First-principles data

| crystal | symmetry | case | method | substitution energy [eV] |
|---|---|---|---|---|
| Ca2Pd3AuGa4 | C222, orthorhombic | Al incorporated on the Ga sublattice (site 2 of 3), 1 out of 12 | PBEsol | -0.17 |